Mn2FeIr2CoAlGa in P-4m2, 2 + 2 superlattice / r2SCAN+rVV10 / calculated energy band gap: 0.00 eV